1. MgHgZn$_{2}$O$_{4}$ (magnesium mercury zinc oxide) [Pm]: MACE-MPA-0 (machine-learned potential) lowest zone-centre optic mode frequency (negative when imaginary) 36.68 cm-1